Computed values

Crystal  Symmetry  Functional  Result
Ba2RhIrGe2  P-4m2  r²SCAN+rVV10  Drude plasma frequency 2.44 eV; rms electron group velocity at EF 3.86 ×10⁵ m/s; figure of merit ρ0λ 33.5 ×10⁻¹⁶ Ω m²; minimum plasma energy ħω_p 1.68 eV; maximum plasma frequency 2.74 eV; ρ0λ along the best axis 27.2 ×10⁻¹⁶ Ω m²
Rb3AlP2  Ibam  r²SCAN+rVV10  atomic volume 31.2 A^3/atom